Simulation summary

F adsorbed on clean Cu(110), coverage 5.6 nm⁻², 0.72 nm² cell by r2SCAN+rVV10 (remark: from a provisional projection) => mean ICOHP per F–Cu bond, added F with 2 Cu neighbours -1.72 eV, mean BO(F–Cu) by ICOBI, added F bonded to 2 Cu 0.19